one adsorbed rhodium atom at a step with a triangular microfacet (B type) on the (0001) surface of ruthenium; RPBE (remark: the same calculation in r2SCAN+rVV10 missed its lab check on metal adatoms); adsorption energy at the step's foot, from the free atom (negative if bound) -4.916 eV
a regular Hf-O bond near the interface of orthorhombic Hf0.5Zr0.5O2(100) on amorphous SiO2, 0.2 Å into the orthorhombic Hf0.5Zr0.5O2 from interface 1, total charge 0, reaction: Hf-O + H2 → Hf-H + H-O; HSE06 + transition-state theory with a kT/h prefactor (remark: one path at one site in one model; not checked against measurements); log10 of the zero-point-corrected forward rate per second (at 125 °C) -17.4; log10 of the zero-point-corrected forward rate per second (at 400 °C) -4.8; log10 of the zero-point-corrected reverse rate per second (at 125 °C) -9.9; log10 of the zero-point-corrected reverse rate per second (at 400 °C) -0.3